Calculated properties

At the WC level, a (110) surface slab of Ta2W (t_film ≈ 9 Å, surface ∥ parent {611}_cubic, outermost W → Nb) shows a WF of 3.58 eV.
According to MS1, an atomically thin sheet of TaMo4Se10 (P1) (2 layers thick) has a WF of 5.52 eV.
According to DFT (PBEsol), a (11-20) surface slab of YScAu2Ga2 (approximately 9 Å thick) has a WF of 4.36 eV.
At the DFT (PBEsol) level, the (11-20) surface of Pt2SnBi (P-6m2) (4.2 Å film) (remark: doubtful) shows a WF of 4.10 eV.
At the rMS-RPBEl level, the La3AuGa2 (110) surface (P4/mmm) (10.6 Å thick layer) shows a WF of 2.60 eV.
At the r2SCAN meta-GGA level, the HfZr3VN5 (110) surface (I4mm) (9.0 Å thick layer) (remark: not the ground state) shows a WF of 1.99 eV.
At the DFT (PBEsol) level, the RuNi4 (001) surface (Immm) (12.4 Å thick layer) shows a WF of 4.35 eV.
According to r2SCAN meta-GGA, a (10-11) film of Zr3O2 (about 12 Å thick, with Hf for the outermost Zr) has a WF of 3.07 eV.
According to DFT-LDA, the Mn2Ge (001) surface (I4/mmm) (12.3 Å thick layer) has a WF of 4.55 eV.
At the r2SCAN+SOC level, the Pt2Te (10-10) surface (P63/mmc) (13.5 Å thick layer) shows a WF of 4.88 eV.
According to DFT (PBEsol), the FeCo3 (100) surface (I4/mmm) (8.7 Å thick layer) has a WF of 4.68 eV.
At the DFT (PBEsol) level, a sheet of InGa2V3C3Ge3 (remark: doubtful) shows a WF of 4.09 eV.
According to BEEF-vdW, the (311) surface of CuSn2 (Fm-3m) (9.6 Å film) has a WF of 4.31 eV.
At the r2SCAN meta-GGA level, a (11-20) surface slab of TiAgIn (~9 Å thick, outermost Ag replaced by Au) shows a WF of 4.56 eV.
According to SOGGA, the SrV3O8 (100) surface (C2/m) (12.9 Å thick layer) has a WF of 4.92 eV.
According to HSE06 hybrid DFT, the Mg4ZrAg5 (110) surface (P4/mmm) (9.0 Å thick layer) has a WF of 3.95 eV.
According to r2SCAN meta-GGA, the Sc2Pd4ZnIn (10-10) surface (R-3m) (6.5 Å thick layer) has a WF of 3.74 eV.
At the r2SCAN+SOC level, the SrCaInN (001) surface (Cmcm) (9.9 Å thick layer) shows a WF of 3.18 eV.
At the r2SCAN meta-GGA level, the Nb2B3 (001) surface (Cmcm) (9.3 Å thick layer) shows a WF of 4.13 eV.
At the HSE03+SOC level, the HfTi2C2N (11-20) surface (P3m1) (9.3 Å thick layer) shows a WF of 3.45 eV.
At the rVV10 level, a sheet of HfTaTi2Se8 (Cm) (2 layers) shows a WF of 5.24 eV.
According to MS1, a (001) surface slab of Ti3In (thickness ≈ 10 Å, indexed as {10-10} in the underlying hexagonal cell, Al substituted for the outermost In) has a WF of 4.00 eV.
At the DFT-LDA level, the Sc3S2 (11-20) surface (R-3m) (3.6 Å thick layer) shows a WF of 2.90 eV.
According to HSE06 hybrid DFT, the (101) surface of Zr2NbSi2 (P4/mbm) (11.4 Å film) has a WF of 3.61 eV.
According to DFT (PBEsol), a (010) surface slab of Au6Ag5Sn (approximately 9 Å in thickness, {11-20}-oriented with respect to the parent hexagonal axes) has a WF of 4.57 eV.
At the r2SCAN meta-GGA level, the Rb2PdPtO4 (010) surface (Amm2) (4.9 Å thick layer) shows a WF of 3.02 eV.
According to r2SCAN meta-GGA, the Co6Al5Ge (010) surface (Cmmm) (18.0 Å thick layer) (remark: doubtful) has a WF of 4.84 eV.
According to SOGGA, a (10-10) surface slab of MgY3N (t_film ≈ 8 Å, surface ∥ parent {211}_cubic, outermost Y → Sc) has a WF of 3.06 eV.
At the DFT (PBEsol) level, the SrCu4Sn2 (101) surface (I4/mcm) (14.0 Å thick layer) shows a WF of 3.90 eV.
According to HSE06 hybrid DFT, the (010) surface of Hf2RuSi2 (C2/m) (4.0 Å film) has a WF of 4.36 eV.
At the r2SCAN+SOC level, the MgIr2Zn6 (11-20) surface (R-3m) (14.6 Å thick layer) shows a WF of 4.01 eV.
According to HSE03, the Rh2Pd3 (0001) surface (R-3m) (11.1 Å thick layer) has a WF of 5.12 eV.